Computed values

| formula | space group | system | method | remark | surface energy [J/m2] |
|---|---|---|---|---|---|
| SmCu6In6(101) surface | Immm | - | r2SCAN | - | 1.02 |
| Ta<sub>4</sub>NbGe<sub>3</sub> (102) | I4/mcm, tetragonal | - | r2SCAN | - | 2.27 |
| AgCdAlTe<sub>3</sub> (111) | Cc, monoclinic | - | r2SCAN+rVV10 | - | 0.45 |
| Y<sub>4</sub>TiN<sub>4</sub> (0001) | R-3m, rhombohedral | - | r2SCAN | - | 1.31 |
| Ta2NbPt3 | Pmma | (100) surface | r2SCAN | - | 2.33 |
| Zr<sub>13</sub>Zn<sub>2</sub> (11-2) | P-1, triclinic | - | r2SCAN | - | 1.69 |
| PdPt4 | Immm | (013) surface | r2SCAN | - | 1.79 |
| Pt5GaP | P4/mmm | (001) surface | r2SCAN | - | 1.41 |
| CoIn<sub>8</sub>(PF<sub>6</sub>)<sub>7</sub>F<sub>6</sub> (001) | P-1, triclinic | - | r2SCAN | perhaps lowered by a distortion | 0.17 |
| Ca<sub>2</sub>SbH (001) | P4/nmm, tetragonal | - | r2SCAN | - | 0.49 |
| Hg<sub>2</sub>InBi<sub>5</sub> (11-1) | Cm, monoclinic | - | r2SCAN+rVV10 | perhaps lowered by a distortion | 0.44 |
| Li<sub>4</sub>Ni<sub>3</sub>Ti<sub>5</sub>O<sub>16</sub> (100) | Cm, monoclinic | - | r2SCAN+U+rVV10 | may be polar | 1.02 |
| CaIrAl<sub>4</sub>Si<sub>2</sub> (101) | P4/mmm, tetragonal | - | r2SCAN | - | 1.19 |
| GaCrSe<sub>3</sub> (001) | Pnma, orthorhombic | - | r2SCAN | - | 0.28 |
| SrMgPt (112) | Pnma, orthorhombic | - | r2SCAN | - | 0.78 |
| Gd<sub>8</sub>InAl<sub>7</sub>O<sub>24</sub> (02-3) | P-1, triclinic | - | r2SCAN | - | 1.45 |
| Sc<sub>2</sub>GeS (001) | I4<sub>1</sub>/amd, tetragonal | - | r2SCAN+rVV10 | - | 0.98 |
| cubic RuO<sub>4</sub> (111) | - | - | r2SCAN+rVV10 | - | 0.19 |
| KNa<sub>2</sub>BN<sub>2</sub> (101) | I4/mmm, tetragonal | - | r2SCAN+rVV10 | - | 0.63 |
| Tl3S4 | R-3m | (01-12) surface | r2SCAN+rVV10 | - | 0.33 |
| Cd<sub>31</sub>MoSe<sub>32</sub> (100) | Pm-3m, cubic | - | r2SCAN | - | 0.33 |
| Ba<sub>5</sub>Cr<sub>5</sub>O<sub>14</sub> (01-11) | P-3m1, trigonal | - | r2SCAN | - | 0.87 |
| Hg<sub>2</sub>CdTe<sub>2</sub>Se (130) | Imm2, orthorhombic | - | r2SCAN+rVV10 | - | 0.31 |
| BaSrLaBiO<sub>6</sub> (1-12) | P-1, triclinic | - | r2SCAN+rVV10 | - | 1.04 |